Calculated properties

r2SCAN gives a Cs$_2$AuCuSe$_2$(0 1 0) slab in C2/m (5.4 Å film) an ionization potential of 2.07 eV.

HSE06 gives an In$_4$AlP$_4$Sb(11$\bar{2}$0) slab in Cm (8.4 Å film) an ionization potential of 5.40 eV.

r2SCAN gives a (110) surface slab of Ba$_2$AuSb (about 12 Å thick (on the ordered crystal's own axes)) an ionization potential of 3.07 eV.

rVV10 predicts that a 2D slab of MnTe$_2$S$_6$ in C2/m (1 layer) has an ionization potential of 5.81 eV.